First-principles data

Q: What does HSEsol give for YAl3Hf2N4 (space group Cm, monoclinic) (remark: doubtful: it includes the strain energy of another functional's geometry)?
A: The mixing energy relative to Al2HfN2 and Y2HfN2 in the R-3m structure is 59.40 meV per atom.